Calculated properties

Crystal, Case, Method, Cl 3p character of the added electron's orbital in the geometry-optimised anion [%], Si 3p character of the added electron's orbital in the geometry-optimised anion [%], Si 3s character of the added electron's orbital in the geometry-optimised anion [%], Excess-electron orbital RMS radius (optimised anion) [angstrom]
gaseous SiCl3(hmds), name: (bis(trimethylsilyl)amino)trichlorosilane, ωB97M-V//ωB97X-D3(BJ), 36, 28, 27, 2.1